Computed values

[PBEsol ΔSCF on r2SCAN+rVV10 geometries] hydroxyl-covered monoclinic ZrO₂(1̄11) with a bridging OH density of 4.5 × 10¹⁴ cm⁻², Zr atom (in C4H11N2Zr; bonded to 2 N and C, and to 2 O of the surface) of the adsorbed product of the step O-Zr(NMe2)3* → O-Zr(NMe2)(NMeCH2)* + HNMe2 (earlier: Zr(NMe2)4 binds at O-H and loses NMe2 as HNMe2), surface coverage 0.75 nm⁻² (remark: not checked against measurements; the product may have lower forms; less sure for a transition metal in a compound): ΔBE(Zr 3d5/2) relative to Zr bonded to 4 N in gas-phase Zr(NMe2)4 = -0.16 eV